Calculated properties

4H-carborundum [P63mc], complex of a C self-interstitial and a C self-interstitial, 4H polytype, charge state +2, point group Cs | RPBE at r2SCAN's lattice | bond length C-C (the shortest at the defect): 1.306 Å